First-principles data

| Compound | Space group | Functional | Electronic DOS in a window of about ±0.2 eV centered on the Fermi energy [states/eV per atom] |
|---|---|---|---|
| Sb1 Zn2 | #194 | mBEEF | 0.327 |